First-principles data

Calculations on DyAlO3 (Pnma) with r2SCAN0 yield an average volume per atom of 10 Å³ per atom.
Calculations on Ti7Al6 (I4/mmm) with r2SCAN meta-GGA yield an average volume per atom of 16 Å³ per atom.
Calculations on Tb5As4S (I4/m) with r2SCAN meta-GGA yield an average volume per atom of 24 Å³ per atom.
With r2SCAN meta-GGA, we obtain for La3IrSn (Pnma) an average volume per atom of 33 Å³ per atom.
With r2SCAN meta-GGA, we obtain for CuAuSiO3 (Cc) (spin-paired calculation) an average volume per atom of 13 Å³ per atom.
With r2SCAN+rVV10, we obtain for Ti8O13 (R-3) an average volume per atom of 11 Å³ per atom.
Calculations on MgCdSi2As4 (I-4) with r2SCAN meta-GGA yield an average volume per atom of 24 Å³ per atom.
With HSE06 hybrid DFT, we obtain for Cu2CdSiTe2S2 (C2) an average volume per atom of 24 Å³ per atom.